Computed values

At the PET-MAD-S 1.6 (machine-learned potential) level, Cd3SeTe2 [P3m1] (+0.5% uniaxial strain along [1-100]) shows a strain-induced change in total energy of 0.068 meV/atom and a uniaxial stress (+ tensile, − compressive) of 0.158 GPa.

At the MACE-MPA-0 (machine-learned potential) level, Sn2CuAu [P-6m2] (+1.6% biaxial strain in the (0001) plane) shows a strain-induced change in total energy of 3.886 meV/atom and an avg. in-plane stress (+ = tension) of 1.778 GPa.

According to LDA, Zr2Br3Cl5 [P1] (-2% biaxial strain in the (001) plane) has a strain-induced change in total energy of 2.457 meV/atom and an avg. in-plane stress (+ = tension) of -0.772 GPa.

At the MACE-MPA-0 (machine-learned potential) level, an ultrathin sheet of ReVS4 (+3% uniaxial strain along a shortest lattice vector) shows a strain-induced change in total energy of 12.83 meV/atom and a σ2D (uniaxial, tensile positive) of 2.749 N/m.

According to LDA, AgLi4F5 [R-3m] (+2% biaxial strain in the (0001) plane) has a strain-induced change in total energy of 3.540 meV/atom and an avg. in-plane stress (+ = tension) of 3.136 GPa.

At the r2SCAN level, ilmenite-type MnGeO3 [R-3] (-3.6% uniaxial strain along [0001], other dimensions held) (remark: doubtful) shows a strain-induced change in total energy of 12.17 meV/atom.

At the PBEsol level, an ultrathin sheet of InSbTe3 (+1% biaxial strain in its plane) shows a strain-induced change in total energy of 1.398 meV/atom and an average in-plane stress σ2D (+ tensile, − compressive) of 0.731 N/m.

At the MACE-MPA-0+D3(BJ) (machine-learned potential) level, Ba2ZrTiO6 [P4/mmm] (-1% biaxial strain in the (001) plane) shows a strain-induced change in total energy of 3.013 meV/atom and an avg. in-plane stress (+ = tension) of -3.538 GPa.

According to non-SCC DFTB (tight binding), w-BN [P63mc] (+1% uniaxial strain along [0001]) has a strain-induced change in total energy of 1.318 meV/atom and a uniaxial stress (+ tensile, − compressive) of 6.503 GPa.

According to PBE+D3, β-NaS [P63/mmc] (-3% biaxial strain in the (11-20) plane) has a strain-induced change in total energy of 7.022 meV/atom and an avg. in-plane stress (+ = tension) of -1.665 GPa.

At the MACE-MPA-0 (machine-learned potential) level, EuCo2Si2 [I4/mmm] (-3% biaxial strain in the (001) plane) shows a strain-induced change in total energy of 18.27 meV/atom and an avg. in-plane stress (+ = tension) of -6.071 GPa.

According to PBE, wurtzite InSb [P6_3mc] (-1% biaxial strain in the (11-20) plane) has a strain-induced change in total energy of 1.585 meV/atom and an avg. in-plane stress (+ = tension) of -0.717 GPa.

At the PBE level, YSi2TaO8 [I-4m2] (-2% uniaxial strain along [100]) shows a strain-induced change in total energy of 5.230 meV/atom and a uniaxial stress (+ tensile, − compressive) of -7.266 GPa.

According to PET-OMat-S (machine-learned potential), tetragonal RuSrO3 [I4/mcm] (-1.5% biaxial strain in the (001) plane) has a strain-induced change in total energy of 4.288 meV/atom and an avg. in-plane stress (+ = tension) of -3.661 GPa.

At the PBEsol level, Cd2SeTe [Cm] (-1% biaxial strain in the (001) plane) shows a strain-induced change in total energy of 1.760 meV/atom and an avg. in-plane stress (+ = tension) of -0.785 GPa.

At the PBE level, RuNbB [P-62m] (-3% uniaxial strain along [11-20]) (remark: doubtful) shows a strain-induced change in total energy of 12.30 meV/atom.